When a C atom (bonded to O and 2 C) of intact adsorbed acetylacetone (enol) on bare β-Ga2O3(010) (coverage 0.73 per nm²) is calculated with r2SCAN ΔSCF on r2SCAN+rVV10 geometries (remark: not checked against measurements; the surface is metastable, as it has a lower form; at best metastable, as a reacted form is lower; a bond of the surface opens; less sure, as electrons probably drifted into a level that the hole pulls down), the ΔEb(C 1s) relative to the C site in an isolated Hacac molecule bonded to O and 2 C (non-H neighbors at 1.25, 1.43 and 1.50 Å) is -0.03 eV and the final-state (screening) part of the C 1s shift (relative to C bonded to O and 2 C in gaseous Hacac, 1.25, 1.43 and 1.50 Å from its heavy neighbours) is -1.70 eV. When a Cd dopant on a Ga site next to the Ga self-interstitial (Cd_Ga–Gaᵢ) in wurtzite GaN (space group P6₃mc) (charge-state-specific ground-state geometry) is calculated with HSE06 (remark: not checked against measurements), the formation energy change ΔE_form of the defect in charge state 0 for a -1.5% hydrostatic change in cell volume is 485 meV, the formation energy change ΔE_form of the defect in charge state 0 for a +1.5% hydrostatic change in cell volume is -471 meV, the strain-induced shift in formation energy under -2% in-plane biaxial strain on (001), charge state q = 0 is 498 meV, the strain-induced shift in formation energy under +2% in-plane biaxial strain on (001), charge state q = 0 is -577 meV, the strain-induced shift in formation energy for the lowest-energy defect orientation, uniaxial stress along [100], -1% strain, q = 0 is 72 meV and the strain-induced shift in formation energy for the lowest-energy defect orientation, uniaxial stress along [100], +1% strain, q = 0 is -130 meV. When MgZnO₂ (Pmc2₁) with Ga replacing 3.12% of the Zn atoms, a dopant density of 6.6×10²⁰ cm⁻³ (ordered alloy, periodically repeated neutral dopants, lattice constants fixed at the undoped r2SCAN values, no SOC) is calculated with TASK on r2SCAN geometries (remark: not checked against measurements), the v_doped/v_undoped (band velocity at the Fermi surface, supercell folding corrected) is 1, the spectral weight retained by the unfolded band at EF is 98 %, the relative Ga weight in the band's Fermi-surface states is 3.1 % and the contribution of the replaced host atom to the band at the Fermi surface before doping is 1.1 %. When an O atom (bonded to 2 Ga and 1 Zn; 2.98 Å from the defect) at interstitial H (charge -1; as H on metal; nearest metals Ga at 1.6 Å, Zn at 1.8 Å, Ga at 2.9 Å, Ga at 3.2 Å and Zn at 3.2 Å) in amorphous Ga-Zn oxide (Ga:Zn = 2:1) is calculated with LAK on r2SCAN geometries (remark: such values missed their lab check; a learned potential made the glass; usually not the lowest form at this charge), the nuclear quadrupole coupling constant C_Q of ¹⁷O is 4.67 MHz. We ran transition-state theory on r2SCAN+rVV10 with PBEsol's prefactor on a single Al adatom at a B step (with a triangular microfacet), with Co in every second site of its edge, of Al(111) (remark: this method missed its lab check on barriers; the adatom is metastable, as it's lower once it enters or rearranges the surface; the slab's magnetism may be an artefact; the clean slab's structure differs between functionals; the added element's arrangement is assumed; the prefactor is assumed, and may be tenfold off) and found that its push-out rate per path for descending the step at 25 °C is 3.6e+10 s⁻¹ and its push-out rate per path for descending the step at 100 °C is 9.8e+10 s⁻¹. We ran rev-vdW-DF2 on SiIOC(CH₃)(CHC(CH₃)(O))(ads) → acac(ads) + SiI(ads) on CoSi₂(110) (Co/Si-terminated) (acac: acetylacetonate) (remark: not checked against measurements) and found that its reaction energy at infinite separation of the adsorbed species is -0.22 eV. We ran ωB97X-D3(BJ) on the reactant complex of the gas-phase oxidative addition Ru(CO)3 + HBr → RuHBr(CO)3 (singlet) and found that its scissile Br–H bond distance is 1.43 Å, its bromine-hydrogen bond order from Mayer analysis for the bond that the reaction breaks is 0.94, its d(Ru–Br) for the bond formed by the reaction is 2.56 Å, its Mayer bond order for the ruthenium–bromine bond established in the course of the reaction is 0.38, its d(Ru–H) for the bond formed by the reaction is 3.22 Å and its Mayer bond order for the ruthenium–hydrogen bond established in the course of the reaction is 0.00. When an In atom (bonded to 6 O; 2.52 Å from the defect) at an O vacancy with one H 2.2 Å away (charge -1; as H on metal; the missing O was bonded to 2 In and 2 Ga; the metals nearest to the vacant site are In at 1.5 Å, Zn at 1.7 Å, In at 2.3 Å, Ga at 2.8 Å and Ga at 3.7 Å) in amorphous In-Ga-Zn oxide (In:Ga:Zn = 4:2:3) is calculated with LAK on r2SCAN geometries (remark: such values missed their lab check, which had only other elements; a learned potential made the glass; metals trap two of the electrons, and in HSE06 such forms are almost never as stable as charge +1), the nuclear quadrupole interaction constant C_Q(¹¹⁵In) is -138 MHz. We ran HISS on an O vacancy with added 2 H near the interface of SiO2 on Si(001) (model 3) (within non-crystalline SiO₂, 5.6 Å from interface no. 1) (remark: one site in one model; includes a wider rearrangement of the stack; not checked against measurements) and found that its binding energy of 2 H relative to free atoms (positive = bound), in charge state 0 before and after is 6.17 eV, its binding energy relative to 2 free H atoms (positive if bound), Fermi level at the VBM of Si is 6.13 eV, its dissociation energy into 2 free H atoms, Fermi level at midgap of Si is 6.17 eV and its binding energy relative to 2 atomic H (positive if bound), EF = E_VBM + Eg of Si is 6.17 eV. We ran r²SCAN on a Ga atom (bonded to 4 O; to 5 O without the defect; 2.56 Å from the defect) at interstitial H (charge -1; as a hydroxyl; nearest metals Ga at 2.4 Å, In at 2.5 Å, In at 2.6 Å, Ga at 2.6 Å and Ga at 2.8 Å) in indium gallium oxide (amorphous, 1 In per 1 Ga) (remark: not checked against measurements; a learned potential made the glass; it may ionize in a larger cell; metals trap two of the electrons, and in HSE06 such forms are almost never as stable as charge +1; includes a lasting rearrangement of the glass; without the cell's charged background, about 0.2 eV higher per unit of positive charge; with the core hole its sign may differ) and found that its initial-state Ga 1s core-level binding energy shift relative to the Ga average in the defect-free film is -0.15 eV and its initial-state Ga 1s core-level binding energy shift relative to the same atom in the defect-free structure is 0.08 eV. We ran r2SCAN+rVV10 on a Hf atom (in C6H18HfN3; bonded to 3 N, and to As of the surface) of the adsorbed product of the step Hf(NMe2)4 → Hf(NMe2)3* + NMe2* on clean (110)-oriented InAs surface (at a coverage of 0.64/nm²) (remark: the product may have lower forms) and found that its shortest Hf-N bond distance is 2.00 Å, its maximum bond distance r_max(Hf–N) is 2.02 Å, its adsorbate–surface Hf–As bond length is 2.73 Å and its vertical distance above the highest heavy atom of the adsorbate-free surface is 2.2 Å. When Mo on Ti's site in tetragonal SrTiO3 (space group I4/mcm) (net spin 0 μB at charge +2 and 1 μB at charge +1) is calculated with r²SCAN (remark: depends on the cell's size; may include a distortion of the host itself), the configuration coordinate displacement ΔQ for the +2/+1 transition is 1.50 amu^½ Å and the ΔR_max between charge states +2 and +1 is 0.07 Å. We ran r²SCAN on the recoil ejection of F from the surface of F-modified Si(100) (16.9 F atoms/nm² added to the clean p(2×2) buckled-dimer surface) (outermost F atom with 1 F-Si bond to the surface, recoil along the outward surface normal, 1.18 nm² cell, 0 K) (remark: on a coarse k-mesh that may miss the band edges) and found that its calculated initial band gap of the slab (before the kick) is 1.84 eV. We ran rev-vdW-DF2 on SiCl₃I on the Mo/Si-terminated (110) surface of tetragonal MoSi₂ and found that its zero-point energy change on adsorption (ΔZPE) is -0.02 eV, its total net Bader charge summed over the adsorbate atoms is -0.83 e, its work-function difference between the surface with and without the adsorbate, one adsorbate per 1.25 nm² is 0.59 eV and its highest harmonic vibrational frequency of the adsorbate is 489 cm^-1. We ran r2SCAN+rVV10 on a surface O atom (bonded to 3 Mg, and to Mg of the adsorbate; level with the adsorbate-free surface's top heavy atom) beside the adsorbed product of the step O-Mg(C5H5)* + O3 → O-Mg(C5H5O3)* (earlier: MgCp2 binds at O-H and loses Cp as CpH) on MgO with a hydroxylated (111) face carrying bridging OH at an areal density of 13.1 nm⁻² (at a coverage of 1.09/nm²) (remark: the product may have lower forms) and found that its shortest O-Mg bond distance is 1.99 Å, its maximum bond distance r_max(O–Mg) is 2.00 Å and its O(surface)-Mg(adsorbate) bond distance is 1.87 Å. We ran PBEsol (partly with r2SCAN force constants) + T-matrix on Cr on In's site in zinc-blende InP (space group F-43m) (neutral, 3 unpaired electrons) (remark: not checked against measurements; leaves out scattering by the defect's spin or reorientation; rough, as its electronic state depends on the k-points; sensitive to a small gap between the defect's levels) and found that its lowest phonon scattering resonance frequency (sharp or broad) from phase-shift analysis is 0.84 THz. We ran ωB97M-V/C-PCM//B3LYP-D4 on aqueous-phase rupture of the Mo–O linkage in MoO₂(OH)-OMoO₂OH, a cluster mimicking MoO₃, by HF₂⁻ in the presence of NH₄⁺ (pathway with the new ligand coordinating to the metal first, 3 additional explicit waters, preformed etchant complex at 1 mol/L) (remark: this method missed its lab check; the change with temperature is unreliable; a lower path may exist; the metal has fewer neighbors than in many solids, so may react far more easily than its film; the metal may hold too few waters; ωB97M-V's barriers on metals are below measured ones; forms with a further bridge, which can be much lower, were left out) and found that its log10 of the reaction rate per bond in 1/s from the Eyring equation at 80 °C with the preassociated etchant complex at 1 M is 3.5. We ran r2SCAN-D4//ωB97X-D3(BJ) on the gas-phase dissociative ionization e⁻ + Zr(OMe)4(OMe2) → Zr(OMe)3(OMe2) + OCH3⁺ (rearranged) + 2 e⁻ (remark: not checked against measurements) and found that its thermochemical threshold at 0 K is 12.05 eV. We ran DD-r2SCAN on C on O's site in monoclinic ZrO2 (space group P21/c) (on the O site with 4 Zr neighbours at a mean 2.21 Å, net spin 1 μB at charge +1 and 0 μB at charge 0, in a metastable form at charge +1) (remark: one charge is never the lowest (negative U); such values missed their lab check) and found that its emission FWHM at 0 K for electron capture in charge state +1 is 0.52 eV. When N diffusing interstitially in RuTi intermetallic (space group Pm-3m) (at 1 bar N₂, assuming a dilute solution and no compound formation) is calculated with RPBE + harmonic transition-state theory on rescaled r2SCAN geometries and vibrations (remark: not checked against measurements), the base-10 logarithm of the permeability in atoms per meter per second at 100 °C is -9.1, the base-10 logarithm of the permeability in atoms per meter per second at 400 °C is 3.0 and the base-10 logarithm of the permeability in atoms per meter per second at 800 °C is 8.7. We ran HISS on a N dopant on an O site next to an O-site vacancy (N_O–V_O) in α-Al₂O₃ (net spin moment: 0 μB for charge +1, 1 μB for charge 0) and found that its configuration coordinate displacement ΔQ for the +1/0 transition is 1.91 amu^½ Å and its ΔR_max between charge states +1 and 0 is 0.20 Å. We ran r2SCAN+rVV10//rev-vdW-DF2 on CH₃CH(CH₃)OH adsorbed on Mo(110) already carrying 2.7 CH₂CHCH₂ adsorbates per square nanometre (simulation cell of 1.12 nm² in the surface plane) (remark: the same calculation in rev-vdW-DF2 missed its lab check on clean surfaces) and found that its adsorbate binding energy (negative = attractive) is -0.83 eV and its change in E_ads with respect to the pristine surface (positive = less strongly bound) is 0.36 eV. We ran r²SCAN on an O vacancy near the (0001)-oriented 4H-SiC/Al₂O₃ interface (5.4 Å into the amorphous Al2O3 from interface 1, the Si face, (0001), of 4H-SiC against Al2O3, total charge +1, reaction: H in the O vacancy → the vacancy + H on a nearby anion) (remark: one path at one site in one model; the products have a lower arrangement; only H's modes are counted; not checked against measurements) and found that its ZPE correction to Ea,fwd with ordinary hydrogen (protium) is -0.054 eV, its ZPE correction to the forward barrier (D) is -0.038 eV, its ZPVE correction to the reverse reaction barrier with H is -0.167 eV, its ZPE(transition state) − ZPE(final state) for deuterium is -0.118 eV, its ZPE correction to ΔE_rxn with ordinary hydrogen (protium) is 0.113 eV and its ΔZPE of reaction for D is 0.080 eV. We ran ωB97X-D3(BJ) on the gas-phase ligand exchange VCl4 + Al(N(CH3)2)3 → V(N(CH3)2)Cl3 + Al(N(CH3)2)2Cl and found that its first reactant's reacting V–Cl bond length is 2.12 Å, its Mayer bond order (MBO) of the reactive V–Cl bond in the first reactant is 1.20, its Hirshfeld partial charge on the V atom of the first reactant is 0.34 e, its length of the reacting Al–N bond in the second reactant is 1.78 Å, its Al-N Mayer BO (reacting bond, reactant 2) is 1.11 and its Hirshfeld (stockholder) charge of aluminum in the second reactant is 0.58 e. When polar orthorhombic (Pca21) ZrO₂ with Sc on 12.5% of the cation sites and Mo on 6.25% of the cation sites (fully relaxed Zr₂₆Sc₄Mo₂O₆₄ supercell, one special quasi-random structure) is calculated with r2SCAN+rVV10, the crystal volume per cation-sublattice site is 33.70 Å3 and the mean displacement of the anions along the polar axis from the cubic fluorite positions is 0.264 Å. When the silicon nitride wet-etch step in which aqueous H₃O⁺ breaks the Si-N bond of the model cluster SiF₃-N(SiH₃)₂ by acid hydrolysis (with 4 extra explicit water molecules and 1 M etchant, via an associative route) is calculated with ωB97M-V/C-PCM//B3LYP-D4 (remark: this method missed its lab check; probably too high, as the hydronium must stay beside the bond), the ΔG(separated reactants → product complex) at 25 °C is -0.8 kJ/mol. When an ordered monolayer of the phosphonic acid C18H39O3P (R-PO(OH)2 → RPO3H* + ½ H2, R = octadecyl) on bare TiN(100) (4.48 molecules per nm², 2 per cell) is calculated with BEEF-vdW on rev-vdW-DF2 geometries (remark: not checked against measurements), the ΔE_rxn per molecule (vs uncoated surface + gas, negative if favourable) is -3.76 eV and the work function Φ of the uncoated substrate is 3.14 eV. We ran DD-r2SCAN on a P dopant on a Si site next to a Ge-site vacancy (P_Si–V_Ge) in zinc-blende SiGe (atomically ordered alloy, net magnetization 1 μB/cell (q = 0), 0 μB/cell (q = -1)) (remark: the same atoms are lower as another defect) and found that its (0/-1) level relative to the valence band maximum is 0.43 eV and its (0/-1) level's depth below the conduction band minimum is 0.67 eV. When an O atom (bonded to 3 In and 2 Zn; 2.94 Å from the defect) at interstitial H (charge -1; as H on metal; nearest metals Zn at 1.7 Å, In at 1.9 Å, In at 3.1 Å, Zn at 3.2 Å and In at 3.2 Å) in amorphous InGaZnO_x (In/Ga/Zn molar ratio 4/1/1) is calculated with LAK on r2SCAN geometries (remark: such values missed their lab check; a learned potential made the glass; usually not the lowest form at this charge), the nuclear quadrupole coupling constant C_Q of ¹⁷O is 1.98 MHz. When a C atom (in a molecule with no bond to the surface; bonded to 3 H and C; C-C 1.52 Å) of intact adsorbed Zr(NEtMe)4 on SiO₂(101) (α-cristobalite, single SiOH: 4.9 nm⁻²) (at a coverage of 0.61/nm²) is calculated with r2SCAN on r2SCAN+rVV10 geometries (remark: at best metastable, as a reacted form is lower), the Bader charge on C in the ground state is 0.04 e, the net Bader charge of the core-ionized carbon atom, core-hole charge included is -1.13 e and the adsorbate's uptake of Bader electrons in response to core ionisation (overstates the charge transfer) is 0.06. We ran PBEsol ΔSCF on r2SCAN+rVV10 geometries on an F atom (bonded to C; F-C 1.34 Å; one of 3 alike) of intact adsorbed hexafluoroacetylacetone (enol) on hydroxylated monoclinic HfO₂(001) surface (7.6 bridging OH/nm²) (at a coverage of 0.95/nm²) (remark: its lab check passed, but had no case like this; at best metastable, as a reacted form is lower) and found that its EB(F 1s) (adsorbate-free surface E_vac = 0, calibrated to one experimental line) is 693.10 eV. When an O atom (neighbours Zn at 1.94 Å (which has 4 O), In at 2.04 Å (5 O), In at 2.05 Å (5 O); 3.08 Å from the defect) at an O vacancy (charge 0; the missing O was bonded to 2 In and 1 Zn; nearest metals Zn at 1.7 Å, In at 1.9 Å, In at 2.1 Å, In at 3.3 Å and Zn at 3.5 Å) in amorphous InGaZnO_x (In/Ga/Zn molar ratio 2/1/3) (broadening width 1 eV, energies corrected to reproduce the experimental peak in ZnO) is calculated with r2SCAN with a full core hole (remark: not checked against measurements; a learned potential made the glass; it may ionize in a larger cell), the peak absorption cross section at the oxygen K edge (1st peak out of 2) is 0.66 Mb and the O K-edge XAS peak cross-section (peak 2 of 2) is 0.92 Mb.